First-principles data

Within RPBE, W diffusion along the Σ3 (110) twist grain boundary in bcc Mo (remark: the same calculation in r2SCAN missed its lab check) is found to have an energy of substitutional W relative to the lowest-energy W configuration there of 0.00 eV and a relative energy of the substitutional W–vacancy pair on Mo sites, referenced to the most stable W state there of 2.47 eV.